DFT results

Fm-3m Pt(100) on Fm-3m SrS(100) | r2SCAN+rVV10 | shortest interatomic distance across the interface: 2.34 Å | interfacial dipole: 2.56 eV
ZrN in P63/mmc | DFT-r2SCAN | magnetic moment: 0.0 μB per atom
body-centered cubic W(110)/tetragonal ZnF2(110) interface | r2SCAN+rVV10 with HSE06 band edges (remark: this method failed a lab check: a barrier's change between two metals on one substrate) | Ec − EF at the interface: 1.66 eV | EF − Ev at the interface: 4.49 eV
KTaO3 in R-3 | DD-RSH-CAM with spin-orbit coupling | theoretical bandgap energy: 8.2 eV; vs measured: KTaO3 (perovskite, Pm-3m): band gap 3.6 eV
3C-Ag(111) on top of TiO2(100) (P42/mnm) | r2SCAN+rVV10 (remark: this method failed a lab check: work of separation) | work of separation per unit area: 0.582 J/m^2
1L-GaGeTe/1L-GaSe | r2SCAN+rVV10 | binding energy per unit area: 12.2 meV/Å^2 | d_int: 3.73 Å | interfacial dipole: 0.0137 eV
TaW2B6 in R-3m | DFT-r2SCAN | modulus of rigidity: 220 GPa | Young's modulus E: 540 GPa
hexagonal Mn5Ge3(0001) on top of trigonal SnS2(0001) | r2SCAN+rVV10 (remark: this method failed a lab check: work of separation) | work of separation per unit area: 1.65 J/m^2